Calculated properties

r²SCAN predicts that Y4As3S (space group Cmmm) has a volume of 23.8 Å³ per atom.
r²SCAN predicts that FeGa₂Si (space group P6₃/mmc, No. 194) ((0001) plane strained biaxially by -2.4%) has a volume of 13.0 Å³ per atom.